{"compound": "Ag2AsO4", "space_group": "Fddd, no. 70", "method": "DFT (r2SCAN)", "net magnetic moment [μB per atom]": 0.1}
{"compound": "Li4PdP2S8", "space_group": "P-1, no. 2", "method": "r2SCAN shifted to the HSE06 gap", "refractive index at 589 nm (at 29° from a)": 2.16, "refractive index at 589 nm (at 35° from b)": 2.24, "refractive index at 589 nm (at 46° from c)": 2.45}